DFT results

r2SCAN+rVV10 with HSE06 band edges run on SnPO₃F (No. 14), indium dopant on a tin site (In_Sn) finished: zero phonon line (electron capture at charge 0) = 2.55 eV, relaxation energy (electron capture at charge 0) = 1.44 eV, mean phonon energy (electron capture at charge 0) = 56 meV, classical barrier to nonradiative capture (electron capture at charge 0) = 0.22 eV, emission peak if radiative (electron capture at charge 0) = 1.11 eV, emission width at 300 K (electron capture at charge 0) = 0.75 eV
r2SCAN+rVV10 with HSE06 band edges run on MgHg2Se3 (Imm2), interstitial H finished: transition level above valence band (+1/0) = 0.96 eV, transition level below conduction band (+1/0) = 0.01 eV
r2SCAN+rVV10 run on CdHgTeSe (0001) (No. 160), outermost layer Cd, subsurface Se finished: work function = 3.38 eV
r²SCAN run on TiAl3 (I4/mmm), dilute Zr solute (remark: it replaces Ti; with a chemical potential of -1.75 eV for the replaced atom) finished: heat of solution from its element = -1.91 eV
r²SCAN run on Ag₂SbBS₄ (100) (No. 31), outermost layer half a plane of Ag, subsurface S, SbBS₂, S, 2 Ag and S, from the bulk band edges finished: ionization energy = 5.99 eV
r²SCAN run on alpha-quartz SiO2 (P3221), Mg on Si's site next to interstitial Na (remark: the host may rearrange around Mg_Si–Na_i(+2); the host may rearrange around Mg_Si(+1); a lower state of Mg_Si(+1) may be missing) finished: binding energy (positive if they attract) (Mg_Si(+1) + Na_i(+1) → Mg_Si–Na_i(+2)) = 0.45 eV
r2SCAN+rVV10 with HSE06 band edges run on Zn₂HgSe₃ (No. 9), vanadium dopant on a zinc site, 4a position (0.0, 0.42, 0.0), optimal growth conditions for forming this defect (remark: further charges may be stable) finished: formation energy with Fermi level at valence band top (charge +3) = 0.34 eV, formation energy with Fermi level at valence band top (charge +2) = 0.07 eV, formation energy with Fermi level at valence band top (charge +1) = 0.05 eV, formation energy with Fermi level at valence band top (charge 0) = 1.35 eV
r2SCAN+U run on CrCs₂H₄F₁₀ (10-1) (No. 14), outermost layer H, subsurface F, F and F finished: surface energy = 0.18 J/m2
r2SCAN+rVV10 with HSE06 band edges run on SrBiSe2F (P4/nmm), F vacancy (remark: By its imaginary polar vibration the perfect crystal would distort at 0 K, and these numbers are for the undistorted form) finished: transition level above valence band (+1/0) = 1.00 eV, transition level below conduction band (+1/0) = 0.00 eV
r2SCAN+rVV10 run on CsSH (110) (No. 87), outermost layer H, subsurface Cs₂S₂ finished: mean surface energy = 0.25 J/m², filled surface states above valence top = 0.25 eV, mean tensile surface stress averaged over directions = 0.2 N/m
HSE run on SnSiSe₃ (No. 14), silicon-on-selenium antisite (Si_Se), on the 4e position, fractional coordinates 0.51, 0.72, 0.81 (remark: further charges may be stable) finished: transition level above valence band (+2/+1) = 0.04 eV, transition level below conduction band (+2/+1) = 2.17 eV, transition level above valence band (+1/0) = 0.28 eV, transition level below conduction band (+1/0) = 1.93 eV, transition level above valence band (0/-2) = 1.13 eV, transition level below conduction band (0/-2) = 1.08 eV
r2SCAN with HSE06 band edges run on Ruddlesden-Popper SnBa₂O₄, oxygen monovacancy (V_O), at (0, 0, 0.16), Wyckoff 4e, for the growth condition that minimizes the defect's E_f (remark: further charges may be stable) finished: formation energy with Fermi level in mid gap = 0.34 eV
r²SCAN run on scheelite-type CaMoO4 (I41/a), neutral Mo vacancy, Mo-rich finished: unrelaxed formation energy = 18.17 eV, change of net moment = 2 μB
HSE run on 4H-SiC (No. 186), carbon–phosphorus defect pair (Cᵢ–P_C) finished: net spin moment (charge +2) = 1 μB, net spin moment (charge +1) = 0 μB, net spin moment (charge -1) = 0 μB
r2SCAN with HSE06 band edges run on BaZn₂P₂O₈ (No. 14), lithium dopant on a zinc site (Li_Zn), on the 4e position, fractional coordinates 0.43, 0.07, 0.71 (remark: further charges may be stable) finished: unpaired electrons (charge 0) = 1, unpaired electrons (charge -1) = 0.00
PBE0 run on monoclinic HfO2 (P21/c), C on O's site next to W on Hf's site (remark: the host may rearrange around C_O–W_Hf(+4); C_O–W_Hf can rearrange into a lower defect) finished: transition level above valence band (+4/+2) = 2.60 eV